bare Mo(110), Mo atom (in Cl2Mo; bonded to 2 Cl, and to 4 Mo of the surface) of the adsorbed product of the step MoCl3* → MoCl2* + Cl* (earlier: MoCl5 dissociates at its bond to Cl, then the fragment gives Cl to the face), coverage 0.89 per nm² by PBEsol ΔSCF on r2SCAN+rVV10 geometries (remark: its lab check passed, but had no case like this; the product may have lower forms; less sure for a transition metal in a compound) -> Mo 3d5/2 core-level binding energy relative to E$_{F}$ (calibrated against one experimental peak) 227.41 eV, Mo 3d5/2 binding energy shift relative to the substrate peak -0.48 eV